1. lithium tantalate (LiTaO3) in P4/mbm, #127: DFT-PBE energy relative to the R3c structure 87.74 meV/atom